Calculated properties

formula & symmetry & theory & cell volume per atom [Å^3/atom] \\
\hline
CoNi$_{2}$Cu & R-3m, #166 & PET-OMat-S (machine-learned potential) & 11.0 \\
Ta$_{2}$Ti$_{3}$WMo$_{10}$ & Pmmm, #47 & DFT-PBEsol & 15.5 \\